Simulation summary

| Formula | Space group | Case | Method | Effective mass of electrons [m_e] |
|---|---|---|---|---|
| Zr2GeSiO8 | I-4 | -1.2% uniaxial strain along [001] | GGA-PBE | 1.62 |